Computed values

LC-ωPBE-D3(BJ)/SMD//B3LYP-D4 with no outer waters and a literature proton hydration energy run on deprotonation of [Ni(C₃H₂O₄)(H₂O)₄] to [Ni(C₃H₂O₄)(OH)(H₂O)₃]⁻ and H⁺ in aqueous solution, ligand, in any protonation state: malonate (remark: the same calculation in ωB97M-V/SMD missed its lab check; the method's mean absolute error on like measurements is 4.1 log units) finished: −log₁₀ Ka (T = 25 °C) = 15.7
LC-ωPBE-D3(BJ)/SMD//B3LYP-D4 with no outer waters and a literature proton hydration energy run on aqueous-phase deprotonation [Y(H₂O)₈]³⁺ → [Y(OH)(H₂O)₇]²⁺ + H⁺ (remark: the same calculation in ωB97M-V/SMD missed its lab check; the method's mean absolute error on like measurements is 4.1 log units) finished: −log₁₀ Ka (T = 25 °C) = 9.9
r²SCAN-D4/SMD//B3LYP-D4 with no outer waters and a literature proton hydration energy run on aqueous protolytic equilibrium [Ti(H₃SiO₄)(OH)(H₂O)₄]²⁺ ⇄ [Ti(H₃SiO₄)(OH)₂(H₂O)₃]⁺ + H⁺, ligand, in any protonation state: silicate (remark: the same calculation in ωB97M-V/SMD missed its lab check; the method's mean absolute error on like measurements is 4.0 log units) finished: −log₁₀ Ka (T = 25 °C) = -6.6
ωB97M-V/C-PCM//B3LYP-D4 with no outer waters and a literature proton hydration energy run on solution-phase equilibrium [Co(C₅H₇O₂)(H₂O)₄]⁺ ⇄ [Co(C₅H₇O₂)(OH)(H₂O)₂] + H⁺ + H₂O (solvent: water), ligand, in any protonation state: acetylacetonate (remark: the same calculation in ωB97M-V/SMD missed its lab check) finished: −log₁₀ Ka (T = 25 °C) = 9.9